{"compound": "ZnCdAl3GaO8", "space_group": "P-1", "method": "HSE", "mean atomic volume [Å³ per atom]": 10.2}
{"compound": "BaCa₂P₂", "space_group": "P-3m1, No. 164", "method": "r²SCAN", "remark": "without LO-TO splitting", "ω_max(Γ) [cm-1]": 249}
{"compound": "CsY2TlS4", "space_group": "P-6m2", "method": "GGA-PBEsol", "static relative permittivity": 15.5}
{"compound": "ZnO", "space_group": "I4/m", "method": "SevenNet-l3i5 (machine-learned potential)", "ΔEf [eV atom⁻¹]": -1.35, "lab value": "ZnO (zincite, P63mc): formation enthalpy = -348.3 kJ/mol (298 K)"}
{"compound": "NaLi₂LaBi₂", "space_group": "P-3m1, No. 164", "method": "rSCAN", "ΔEf [eV atom⁻¹]": -0.85}
{"compound": "Y₄Te₃S₄", "space_group": "C2/m, No. 12", "method": "r²SCAN", "smallest first-neighbour distance of sulfur [Å]": 2.684, "longest center-to-vertex distance in the S coordination polyhedron [Å]": 2.758}
{"compound": "CdZn₄S₃Se₂", "space_group": "R3m, No. 160", "system": "on the lattice of MgZn4S3Se2", "method": "DSH", "calculated Eg (direct) [eV]": 2.909}
{"compound": "Pb3Cd2S5", "space_group": "R-3m", "method": "HSE", "remark": "doubtful: it includes the strain energy of another functional's geometry", "ΔEf [eV atom⁻¹]": -0.59}
{"compound": "ZrPdSn", "space_group": "F-43m, No. 216", "method": "PET-MAD-S 1.6 (machine-learned potential)", "wavenumber of the lowest-lying optical phonon at the Brillouin zone centre (negative if imaginary) [cm-1]": 174.0}
{"compound": "Na4BeAs2", "space_group": "R-3m", "method": "r²SCAN", "density [g/cm³]": 2.377, "average distance from each atom to its closest neighbor [Å]": 2.585, "a-axis lattice constant [Å]": 5.031, "c lattice constant [Å]": 23.98, "average first-shell bond length around the Na site [Å]": 3.512}
{"compound": "BeAg₂SnTe₄", "space_group": "I-4, No. 82", "method": "optB86b-vdW", "remark": "doubtful", "me* [m₀]": 0.19}
{"compound": "SnSi₈C", "space_group": "R3m, No. 160", "method": "HSE", "ΔEf [eV atom⁻¹]": 0.32}
{"compound": "HfPdAl₂", "space_group": "P4/mmm, No. 123", "method": "GGA-PBEsol", "bulk modulus K [GPa]": 138}
{"compound": "CaCdF₂Cl₂", "space_group": "P2/m, No. 10", "method": "HSE06+D3(BJ)", "VRH Poisson's ratio": 0.282}
{"compound": "MoP (molybdenum monophosphide)", "space_group": "I4₁md, No. 109", "method": "r²SCAN", "DOS within ~0.2 eV of EF [states/eV per atom]": 0.565, "avg. Fermi velocity vF [10⁵ m/s]": 4.203, "Drude plasma energy ħω_p averaged over directions [eV]": 4.582, "Drude ħω_p (ab-plane component) [eV]": 4.473, "intraband plasma frequency ωp (E ∥ c) [eV]": 4.793, "directionally averaged resistivity–mean free path product [10⁻¹⁶ Ω m²]": 11.02}
{"compound": "Cu₃Ag", "space_group": "P-6m2, No. 187", "method": "PET-MAD-S 1.6 (machine-learned potential)", "wavenumber of the lowest-lying optical phonon at the Brillouin zone centre (negative if imaginary) [cm-1]": 59.99}